DFT results

orthorhombic Zn2CdMgO4 (space group #25) was studied in LDA, where its calculated widest gap in the density of states around E_F equals 0.727 eV and its calculated HOMO-LUMO gap equals 0.727 eV.
Within r2SCAN+D3(BJ)-ATM, an Y-for-Mo substitution (YMo) in 3R-MoS2 (space group #160) (on 1 of 12 sublattice sites) is found to have a calculated widest gap in the density of states around E_F of 0.425 eV and a calculated HOMO-LUMO gap of 0.000 eV.
Within DD-RSH-CAM, YLuSc2O6 (space group R3) is found to have a calculated widest gap in the density of states around E_F of 7.704 eV and a calculated HOMO-LUMO gap of 7.704 eV.
A neutral Tl vacancy (site 1 of 2) in Tl2ZnI4 (space group P21) (28-atom cell) was studied in r2SCAN, where its calculated widest gap in the density of states around E_F equals 3.346 eV and its calculated HOMO-LUMO gap equals 0.000 eV.
orthorhombic Ti2Mg2SrO7 (space group #44) was studied in DD-r2SCANH, where its calculated widest gap in the density of states around E_F equals 4.552 eV and its calculated HOMO-LUMO gap equals 4.552 eV.
Fe substituting for Zn in KLiZnO2 (space group C2/m) (1 in 6) was studied in HSE06 (remark: doubtful), where its calculated widest gap in the density of states around E_F equals 2.243 eV.
Within rev-vdW-DF2, a neutral H interstitial defect (H_i) in orthorhombic GaLaSe2 (space group #31) (32-site supercell) is found to have a calculated widest gap in the density of states around E_F of 0.996 eV and a calculated HOMO-LUMO gap of 0.000 eV.
tavorite FeLiSO4F was studied in r2SCAN+rVV10, where its calculated widest gap in the density of states around E_F equals 1.776 eV and its calculated HOMO-LUMO gap equals 1.187 eV.
Within r2SCAN, a Se-for-As substitution (SeAs) in cubic CoAsS (space group #198) (on 1 of 8 sublattice sites) is found to have a calculated widest gap in the density of states around E_F of 0.970 eV and a calculated HOMO-LUMO gap of 0.000 eV. Measurements on undoped CoAsS (cobaltite, Pca21) find a band gap of 0.75 eV (298 K).
Within HSE06, a Zn-for-Cu substitution (ZnCu) (9-fold site) in monoclinic Cu3KSe2 (space group #12) (on 1 of 18 sublattice sites) is found to have a calculated widest gap in the density of states around E_F of 0.707 eV and a calculated HOMO-LUMO gap of 0.000 eV.
SrUO4 (space group R-3m) was studied in HSE06, where its calculated widest gap in the density of states around E_F equals 3.643 eV and its calculated HOMO-LUMO gap equals 3.643 eV.
Within r2SCAN+D3(BJ), a neutral Pd vacancy (VPd) in orthorhombic Pd2S3 (space group #59) (30-site supercell) is found to have a calculated widest gap in the density of states around E_F of 0.475 eV and a calculated HOMO-LUMO gap of 0.000 eV.
Within PBE0, an Au-for-Pd substitution (AuPd) in monoclinic PdSrF5 (space group #15) (25% Au substitution) (remark: doubtful) is found to have a calculated widest gap in the density of states around E_F of 1.753 eV.
A Ge-for-Re substitution (GeRe) in cubic ReSTe (space group #216) (on 1 of 16 sublattice sites) was studied in M06-SX, where its calculated widest gap in the density of states around E_F equals 0.308 eV, its total spin moment per cell equals 1 μB and its largest atomic spin magnetic moment equals 0.574 μB.
A Cl-for-S substitution (ClS) in hexagonal ZrSSe (space group #186) (on 1 of 8 sublattice sites) was studied in DD-RSH-CAM, where its calculated widest gap in the density of states around E_F equals 0.956 eV and its calculated HOMO-LUMO gap equals 0.000 eV. As measured, ZrSSe (P-3m1) has a band gap of 1.46 eV (single crystal, n-type, approximate).
Within HSE06, monoclinic BiZn3Y3Cs3Se8 (space group #8) (middle impurity pair) is found to have a calculated widest gap in the density of states around E_F of 1.871 eV and a calculated HOMO-LUMO gap of 0.042 eV.